With PBEsol+DMFT, we obtain for Cr13CoIr2 [P4/mmm, No. 123] (using the Fe13CoIr2 cell parameters) a largest lasting moment of a d shell in the paramagnet of 1.096 μB and a largest instantaneous moment of a d shell of 2.034 μB.
Calculations on Co2AlSi2 [P-3m1, No. 164] (biaxially strained by -1% in the (0001) plane) with PBEsol+DMFT yield a largest lasting moment of a d shell in the paramagnet of 0.052 μB, a largest instantaneous moment of a d shell of 1.280 μB and a mass enhancement of the quasiparticles of 1.177.
With PBEsol+DMFT, we obtain for WRu4NiAl2 [R-3m, No. 166] a largest lasting moment of a d shell in the paramagnet of 0.235 μB, a largest instantaneous moment of a d shell of 1.468 μB and a mass enhancement of the quasiparticles of 1.351.
With PBEsol+DMFT, we obtain for Fe2S3N [Cc, No. 9] a largest lasting moment of a d shell in the paramagnet of 0.332 μB, a largest instantaneous moment of a d shell of 1.553 μB and a mass enhancement of the quasiparticles of 1.531.
With PBEsol+DMFT, we obtain for δ2-MoN a largest lasting moment of a d shell in the paramagnet of 0.090 μB, a largest instantaneous moment of a d shell of 1.662 μB and a mass enhancement of the quasiparticles of 1.123.
Calculations on RhNi2Cu5 [C2/m, No. 12] with PBEsol+DMFT yield a largest lasting moment of a d shell in the paramagnet of 0.296 μB, a largest instantaneous moment of a d shell of 1.148 μB and a mass enhancement of the quasiparticles of 1.610.
Calculations on MnAgIn2Te4 [I-42m, No. 121] (biaxially strained by -1.5% in the (001) plane) with PBEsol+DMFT yield a largest lasting moment of a d shell in the paramagnet of 3.906 μB and a largest instantaneous moment of a d shell of 3.970 μB.
With PBEsol+DMFT, we obtain for CrPt6Al [P4/mmm, No. 123] a largest lasting moment of a d shell in the paramagnet of 3.354 μB and a largest instantaneous moment of a d shell of 3.640 μB.
Calculations on Ag4Co3IrTe8 [R-3m] with PBEsol+DMFT yield a largest lasting moment of a d shell in the paramagnet of 0.145 μB, a largest instantaneous moment of a d shell of 1.314 μB and a mass enhancement of the quasiparticles of 1.157.
Calculations on pyrite PdSe2 (uniaxial strain ε = -1% along [010]) with PBEsol+DMFT yield a largest lasting moment of a d shell in the paramagnet of 0.076 μB, a largest instantaneous moment of a d shell of 0.894 μB and a mass enhancement of the quasiparticles of 1.088.
Calculations on L10 NiFe [P4/mmm, No. 123] (+2.25% [100]/[001] shear strain) with PBEsol+DMFT yield a largest lasting moment of a d shell in the paramagnet of 2.079 μB and a largest instantaneous moment of a d shell of 2.502 μB.
With PBEsol+DMFT, we obtain for MnFe2Zn [P4/mmm] a largest lasting moment of a d shell in the paramagnet of 2.186 μB and a largest instantaneous moment of a d shell of 2.744 μB.